First-principles data

SnGe7 [R3m], Sb substituting for Ge (site 6 of 7), 1 in 28 by DFT (LDA) (remark: doubtful: it includes the strain energy of another functional's geometry) → substitution energy 0.7 eV
galena (lead sulfide) [Fm-3m, cubic], (110) slab, film thickness 12.7 Å by DFT-HSE06 → calculated smallest direct gap 1.790 eV [measured: bulk PbS (rocksalt, Fm-3m): smallest direct gap = 0.41 eV (300 K)]
Hf4Sn2SiGeO16 [P-4m2] by PW91 (remark: doubtful: it includes the strain energy of another functional's geometry) → formation energy -2.7 eV per atom
Cu2MoTi [Pmn21, orthorhombic] by DFT-PBE → volume 14 Å³ per atom
Ga2Sc2YN5 [R-3m, rhombohedral], Y(Sc)^0, pure-element reservoirs, 30-atom supercell by SevenNet-0 (machine-learned potential) → formation energy 0.8 eV
SnGe3Si2N8 [Pm, monoclinic], Sn(Si)^0 (site 1 of 2), 28-atom simulation cell by HSE06@PBE → calculated widest gap near the Fermi level 3.193 eV, calculated gap between filled and empty levels 3.193 eV
AlGa3N3P [Cm, monoclinic] by PET-OMat-S (machine-learned potential) → formation energy -0.5 eV per atom
antifluorite potassium sulfide (111), film thickness 8.3 Å by vdW-DF-cx → ionization potential 2.9 eV
TaSi4C5 [P3m1, trigonal], Ga(Si) (site 4 of 4), sublattice concentration 1/28 by GFN1-xTB (tight binding) → density of states within about 0.4 eV of the Fermi level 0.234 states/eV per atom
LaSi2TaO8 [I-4m2, tetragonal] by SevenNet-0+D3(BJ) (machine-learned potential) (remark: without LO-TO splitting) → highest zone-center phonon frequency 1034 cm⁻¹
ordered GaP0.5As0.5 [P3m1, trigonal] by DFT-PBEsol → volume 21 Å³ per atom
Pt2Si [P-62m] by DFT-PBEsol → density of states within about 0.2 eV of the Fermi level 0.202 states/eV per atom